Computed values

* InGaZnO4 (space group P2/m, monoclinic), nearest-neighbor W_In–Li_Zn pair, with its cations ordered, in its lowest form at each charge: HSE06 hybrid DFT (remark: the supercell may bias an open shell's anisotropy; a charge isn't stable at this strain; not checked against measurements) formation energy relative to the unstrained crystal at +1.5% hydrostatic volume strain, defect charge 0 73 meV, formation enthalpy change of the defect in charge state 0 with +2% equibiaxial strain in the (001) plane 91 meV
* interstitial N2 molecule in amorphous In-Ga-Zn oxide (In:Ga:Zn = 5:1:6), at a site beside a void where it rests at charge 0 as an N2 molecule, with N bonded to Zn at 2.42 Å, and N bonded to Zn at 2.31 Å, Fermi level at the conduction band minimum, against N2 gas: HISS (remark: a learned potential made the glass; not checked against measurements; without dispersion; one site in one model) formation energy in charge state 0 1.42 eV
* the reaction Ir(cod)Cp(g) + 26 HCOOH(g) → Ir(s) + 39 CO(g) + 43/2 H2(g) + 13 H2O(g), cod: 1,5-cyclooctadiene: CCSD(T) with measured sublimation enthalpies change in enthalpy on reaction, ΔH, at 298 K 21.48 eV
* gas-phase reaction WBr5 → WBr4 + Br: ωB97M(2)//PBE0-D3(BJ) (remark: spin-orbit coupling is treated only roughly) bond-breaking enthalpy at 298 K 203.5 kJ mol⁻¹